First-principles data

Task: estimate the r²SCAN+SOC result for Ta3B4 (Immm).
Answer: formation enthalpy -0.82 eV atom⁻¹

Q: What does r²SCAN+rVV10 give for SrPbO2 (Pmc21)?
A: The hole effective mass (harmonic mean over directions) is 0.408 m0 and the highest zone-center phonon frequency of the computed cell is 378.0 cm^-1.

Task: estimate the DFT-PBEsol result for CaRuZn2 (P4/mmm) (remark: without LO-TO splitting).
Answer: maximum zone-center phonon frequency (no LO-TO splitting) 234 cm^-1

Q: What does HSE06+D3 give for Ga2TeS4 (C2/m) (remark: without LO-TO splitting)?
A: The maximum zone-center phonon frequency (no LO-TO splitting) is 414 cm^-1.

Q: What does HISS give for ZrPtAg2 (Cmcm) (on the lattice of ZrPtPd2)?
A: The theoretical E_gap is 0.00 eV.

Q: What does r²SCAN+SOC give for ZrRhPdAu (Pmmm)?
A: The DOS within ~0.2 eV of E_F is 0.188 states/eV per atom and the mean carrier speed at the Fermi energy is 3.607 10⁵ m/s.

Task: estimate the r²SCAN+D3(BJ) result for WSn2S5Te (P3m1).
Answer: volume per atom 21.9 Å³ per atom

Task: estimate the SG4 result for Hf2ZrRh (P4/mmm) (uniaxial strain ε = -0.8% along [110]).
Answer: volume per atom 19.2 Å³ per atom

Task: estimate the AM05 result for W2AlGaS8 (Cm).
Answer: volume per atom 18.1 Å³ per atom

Q: What does WC give for K2AuH (R-3m) (remark: without LO-TO splitting)?
A: The maximum zone-center phonon frequency (no LO-TO splitting) is 563 cm^-1.

Task: estimate the SevenNet-l3i5 (machine-learned potential) result for BaMgAl3 (I-4m2) (uniaxial ε_[100] = +2%, ε_⊥ = 0) (remark: without LO-TO splitting).
Answer: maximum zone-center phonon frequency (no LO-TO splitting) 266 cm^-1

Q: What does DFT (LDA) give for MoOBr2Cl2 (P1) (remark: doubtful: it includes the strain energy of another functional's geometry)?
A: The alloy formation enthalpy from the I4 parent compounds MoOCl4 and MoOBr4 is -0.431 meV/atom.

Task: estimate the DFT (LDA) result for B2Cl3I3 (Pm).
Answer: theoretical E_gap 2.70 eV

Q: What does PET-OMAD-S (machine-learned potential) give for CsKPdH2 (I4mm)?
A: The formation enthalpy is -0.23 eV atom⁻¹.

Task: estimate the AM05 result for AuSi (Immm).
Answer: DOS within ~0.2 eV of E_F 0.274 states/eV per atom and mean carrier speed at the Fermi energy 7.624 10⁵ m/s

Task: estimate the DFT-PBEsol result for Pb2MgSe3 (P-3m1).
Answer: elastic stiffness constant C33 88.34 GPa, elastic stiffness constant C44 40.69 GPa, polycrystalline Poisson's ratio ν (Hill average) 0.285, longitudinal wave velocity of the polycrystalline aggregate 3.626 km s⁻¹, shear sound speed (polycrystalline) 1.989 km s⁻¹ and Debye temperature from elastic wave velocities 223.6 K